rhombohedral Sc8AsP3S4 (R-3m) by PBEsol => atomic volume 17.8 A^3/atom
trigonal VMnCsF6 (P-31c) by SevenNet-0 (machine-learned potential) => atomic volume 19.9 A^3/atom